r2SCAN run on Ru9Li (#164) finished: formation energy from the elements = 0.0 eV/atom
r2SCAN run on Sc3Zr2PbB8Bi (#156) finished: atomic volume = 14 Å3/atom
the study of adsorption in HSE06+D4 (starting from r²SCAN's structures) run on Al2WO6 (P42/mnm), (110) surface, slab: large finished: CO adsorption energy (HSE06+D4) = -0.66 eV
r2SCAN run on SrY4Si3O13 (P21/m), (010) surface (remark: may be polar) finished: specific surface energy = 2.0 J m⁻²
r2SCAN run on Cu22MgCa6 (#107) finished: formation energy from the elements = -0.1 eV/atom
r2SCAN run on Ir6Pt2B8IBr2 (P-1) finished: atomic volume = 19 Å3/atom
r²SCAN+rVV10 run on Sc2CdSeS3 (#166), neutral vacant sulfur site finished: change in net magnetic moment per vacancy = 0.00 Bohr magnetons
r2SCAN run on Li18Cd11In2Sn9S39 (P1) finished: B0 = 37 GPa
r²SCAN+rVV10 run on RhY9Te8 (#148) finished: magnetization M = 0.0 Bohr magnetons per atom
r²SCAN, against HSE06's band edges run on YTm2SiO5N (#9), copper interstitial (remark: 4f levels left out) finished: EC − ED = 1.63 eV, energy separation between the deepest defect level and the nearest band edge = 1.63 eV, acceptor level above the VBM = 3.95 eV
r²SCAN+rVV10 run on SbP4 (#10) finished: density ρ = 3.69 g/cc, energy relative to the most stable decomposition products = 59 meV atom⁻¹, cohesive energy (E_coh) = 3.34 eV/atom, DOS(EF) = 0.15 per eV per atom
r2SCAN run on Lu3YN4 (P63/mmc), neutral N vacancy, N-rich finished: defect formation energy = 4.0 eV
r²SCAN+rVV10 run on MoDyO4Br (#2) (remark: 4f moments left out) finished: magnetization M = 0.0 Bohr magnetons per atom
HSE06 run on SrCaTiO4 (Pbcm) finished: magnetization M = 0.0 Bohr magnetons per atom
r²SCAN+rVV10 run on WTaCsN4 (0001) (#147) finished: ionisation energy = 4.4 eV
r2SCAN run on Ti8Rb3Cs2O18 (#6) finished: density ρ = 4.41 g/cc, energy relative to the most stable decomposition products = 38 meV atom⁻¹, cohesive energy (E_coh) = 5.96 eV/atom, DOS(EF) = 0.18 per eV per atom